DFT results

silicon dangling bond with two Si neighbors and one O neighbor, near the interface between Si(001) and SiO₂, 1.2 Å into the Si from interface 1, total charge 0, reaction: Si-H + H2O → Si-OH + H2 | RPBE (remark: one path at one site in one model; the products have a lower arrangement; not checked against measurements) | energy of the final state relative to the neutral passivated site alone and H2O in the gas 0.37 eV
Ge dangling bond back-bonded to three O atoms near the GeO₂/Ge(001) interface, 3.7 Å into the amorphous GeO2 from interface 2, total charge 0, reaction: Ge-H + H2O → Ge-OH + H2 | r2SCAN (remark: one path at one site in one model; the products have a lower arrangement; not checked against measurements) | energy of the final state relative to the neutral passivated site alone and H2O in the gas 0.03 eV
dangling bond on an As atom bonded to one Al, one Ga and one In, near the interface of Al₂O₃ with As-terminated In₀.₅Ga₀.₅As(001), 1.0 Å into the In0.5Ga0.5As from interface 2, the lower As-terminated (001) face of In0.5Ga0.5As against Al2O3, total charge 0, reaction: As-H + H2O → As-OH + H2 | r2SCAN (remark: one path at one site in one model; an end point may not be fully relaxed; the end is hardly a minimum; not checked against measurements) | energy of the final state relative to the neutral passivated site alone and H2O in the gas 0.92 eV
undercoordinated Si atom with three C neighbours near the interface of 4H-SiC/SiO₂ on the polar faces of the 4H-SiC, 0.8 Å into the 4H-SiC from interface 1, the Si face, (0001), of 4H-SiC against SiO2, total charge 0, reaction: Si-Cl + H2O → Si-OH + HCl | r²SCAN+rVV10 (remark: one path at one site in one model; an end point may not be fully relaxed; the path dips below its end; not checked against measurements) | energy of the final state relative to the neutral passivated site alone and H2O in the gas -0.54 eV